Simulation summary

[r²SCAN+rVV10] orthorhombic lanthanum yttrium arsenide (LaY3As4) [Cmmm, No. 65], (201) slab, terminated by LaY3As4 over LaY3As4: outer atoms move out from slab middle (As) = 0.03 Å, outer atoms move out from slab middle (La) = 0.06 Å, outer atoms move out from slab middle (Y) = -0.15 Å
[r²SCAN+rVV10] C24H18CuN2O8 [P-1], (100) surface, ending in H (out of C2H2) over O, C, 2 H (out of CH2), half a plane of C, C (out of CH2), O, C2H (out of C2H2) and C2O: outer atoms move out from slab middle (H) = 0.81 Å
[r²SCAN] scheelite-type barium molybdate(001) surface, terminated by 2 O over BaMo: outer atoms move out from slab middle (O) = -0.11 Å
[r²SCAN] La2Y3Ni2 [C2/m], (20-1) surface, ending in La over Y: outer atoms move out from slab middle (La) = -0.24 Å
[r²SCAN] tetragonal niobium dioxide (NbO2) [I41/amd, No. 141], (001) slab, terminated by NbO2 over NbO2: outer atoms move out from slab middle (Nb) = -0.16 Å
[r²SCAN] trigonal titanium chromium arsenide (TiCrAs2) [P-3m1, No. 164], (10-10) slab, terminated by As over Cr: outer atoms move out from slab middle (As) = 0.03 Å
[r²SCAN] cubic Laves phase LaIr2(111) surface, terminated by half a layer of Ir over La: outer atoms move out from slab middle (Ir) = -0.17 Å
[r²SCAN] NdRh2Ge2 [I4/mmm], (001) surface, ending in half a plane of Nd over Ge: outer atoms move out from slab middle (Nd) = -0.47 Å
[r²SCAN] tetragonal Y3ZrZn4 intermetallic [P4/mmm, No. 123], (201) slab, terminated by half a layer of Y over Zn, Y, Zn and Zr: outer atoms move out from slab middle (Y) = -0.11 Å
[r²SCAN] hexagonal tungsten nickel phosphide (WNiP2) [P63/mmc, No. 194], (0001) slab, terminated by half a layer of Ni over P: outer atoms move out from slab middle (Ni) = -0.26 Å
[r²SCAN] hexagonal BaIr2In9 intermetallic [P6/mmm, No. 191], (11-20) slab, terminated by half a layer of In over 2 In and BaIr2In3: outer atoms move out from slab middle (In) = -0.09 Å
[r²SCAN] orthorhombic copper palladium rhodium sulfide (CuPdRhS4) [Imma, No. 74], (101) slab, terminated by half a layer of Rh over Cu: outer atoms move out from slab middle (Rh) = -0.23 Å